With r2SCAN+rVV10, we obtain for a parallel-plate capacitor of wurtzite-type Al0.67Sc0.33N(0001) with both W(110) plates grounded (8 cation planes thick, ordered alloy with zigzag chains of the rarer cation, bcc W strained to fit the film, abrupt single-domain model, with 1/3 N added for each outermost cation at its top interface, polarized away from the top interface, at the interface that the polarization points toward) (remark: not checked against measurements) an areal density of contacts between nitrogen in the film and tungsten in the electrode of 1.2 per nm², a closest N(film)···W(electrode) contact of 2.65 angstrom, a mean contact distance d(N_film–W_electrode) of 2.65 angstrom, an areal density of contacts between aluminum in the film and tungsten in the electrode of 18.1 per nm², a closest Al(film)···W(electrode) contact of 2.75 angstrom and a mean contact distance d(Al_film–W_electrode) of 3.02 angstrom.